Calculated properties

initially bare Ru(10-10), after adsorbing 1.1 O per nm², 0.92 nm² cell by r²SCAN+rVV10 (remark: its electronic state is in doubt; r2SCAN+rVV10's magnetism here may be an artefact) → mean Bader charge before the modification (surface Ru bonded to 1 O of the added atoms) -0.04 e, mean Bader charge after the modification (surface Ru bonded to 1 O of the added atoms) 0.24 e, mean length of the intact back bonds to Ru before the modification (surface Ru bonded to 1 O of the added atoms) 2.633 Å, mean length of the intact back bonds to Ru after the modification (surface Ru bonded to 1 O of the added atoms) 2.655 Å
(100) surface of β-ZrF4 with one ZrF4 unit added, reaction Zr* + 4 F* + Ga(NMe2)3(g) → ZrF3(NMe2)(g) + GaF(NMe2)2(g) at the added Zr atom (originally bonded to 6 F), 1.54 nm^2 surface supercell by ωB97M-V//r²SCAN+rVV10 (remark: r2SCAN+rVV10 missed its lab check on which materials etch) → overall reaction energy per atom removed 2.49 eV
Br atom elimination from FeBr(CO)2 upon gas-phase electron capture to leave the Fe(CO)2⁻ anion by PBE0-D3(BJ)//ωB97X-D3(BJ) (remark: not checked against measurements; a ground state's spin is unsure) → thermochemical threshold energy at 0 K 2.67 eV
a free-standing (001) film of 4 cation layers cut from polar orthorhombic (Pca21) HfO2, polar axis c, 1×2 cell, with 1 × (O²⁻ added on the positive face and O²⁻ taken off on the negative face) per 52 Å² cell, faces named by its polarization as cut by r²SCAN+rVV10 (remark: not checked against measurements; the film left that phase as it relaxed, and what it became depends on the search) → change from the bulk in the spacing between cation layers 1 and 2 (counted from the polarization's positive face) 1.1 %, change from the bulk in the spacing between cation layers 2 and 3 (counted from the polarization's positive face) 4.8 %, change from the bulk in the spacing between cation layers 3 and 4 (counted from the polarization's positive face) 3.8 %